Simulation summary

crystal	space group	theory	shear elastic modulus [GPa]	Young's modulus E [GPa]
cotunnite-type CaH₂	Pnma	DFT (r2SCAN)	35	86